Calculated properties

Formula, Symmetry, Functional, Result
TlCrBr3, Pm-3m, r2SCAN+U+rVV10, V/N 28 Å³ per atom
iron cobalt germanide (FeCo2Ge2), No. 51, r2SCAN, plasma energy ħω_p 4.21 eV; √⟨v_F²⟩ 3.43 ×10⁵ m/s; bulk resistivity × electron mean free path 11.2 ×10⁻¹⁶ Ω m²; lowest plasma frequency ωp 2.92 eV; maximum plasma frequency 5.54 eV; product of resistivity and electron mean free path along the most favourable axis 6.61 ×10⁻¹⁶ Ω m²
Na3Tm2YO6, C2/m, r2SCAN, average Bader charge of Na 0.86 e; average Bader charge of Tm 2.11 e; average Bader charge of Y 2.15 e; average Bader charge of O -1.49 e
tungsten cobalt phosphide (WCoP), No. 11, r2SCAN, electronic density of states at the Fermi level N(EF) 0.39 per eV per atom
sodium cobalt niobium selenide (NaCoNbSe3), No. 11, r2SCAN, EFG tensor eigenvalue Vzz for Na 0.60 ×10²¹ V/m²; Na quadrupolar asymmetry parameter ηQ 0.31; absolute value of the nuclear quadrupole coupling constant of sodium 1.51 MHz; position of the highest-frequency peak in the sodium NQR spectrum 0.769 MHz; EFG tensor eigenvalue Vzz for Co 5.46 ×10²¹ V/m²; Co quadrupolar asymmetry parameter ηQ 0.78
intermetallic CaY2Mg6, No. 191, r2SCAN, electronic density of states at the Fermi level N(EF) 0.82 per eV per atom
silver plutonium sulfide (AgPu2S4), No. 227, r2SCAN+rVV10, Pu atomic magnetic moment μ(Pu) 4.38 μ_B; S atomic magnetic moment μ(S) -0.10 μ_B
Cs3SrCu2(SCN)7, No. 121, r2SCAN, effective mass of electrons in the (001) plane 2.1 m0
lanthanum phosphide (La3P), No. 62, r2SCAN+rVV10, CIELAB lightness L* 82; color coordinate a* 0.00; CIE b* 12; CIELAB chroma C* 12
CsCl-type LaZn, No. 221, r2SCAN, interband imaginary permittivity ε″ at 0.5 eV 29; interband imaginary permittivity ε″ at 0.75 eV 23; interband imaginary permittivity ε″ at 1 eV 28; interband imaginary permittivity ε″ at 1.25 eV 34; interband imaginary permittivity ε″ at 1.5 eV 31; interband imaginary permittivity ε″ at 2 eV 21
intermetallic TaVMoFe, No. 216, r2SCAN, Ta atomic magnetic moment μ(Ta) -0.29 μ_B; V atomic magnetic moment μ(V) -1.11 μ_B; Mo atomic magnetic moment μ(Mo) 0.34 μ_B; Fe atomic magnetic moment μ(Fe) 2.24 μ_B
YPt2Si2, P4/nmm, r2SCAN, interband imaginary permittivity ε″ at 3 eV 10; interband imaginary permittivity ε″ at 5 eV 8.4